Simulation summary

adsorbate-free m-HfO2(-111), top Hf atom (originally bonded to 6 O) carrying 1 dmae (the surface has 1 H on its O atoms; dmae = 2-dimethylaminoethoxide), A = 1.31 nm² per surface cell; r2SCAN+rVV10; Bader charge of the Hf atom: 2.73 e; total Bader charge of the ligands: -0.65 e; outward displacement of the Hf atom: 0.19 Å; length of the Hf atom's shortest bond to the surface: 2.03 Å; number of the Hf atom's remaining bonds to the surface: 6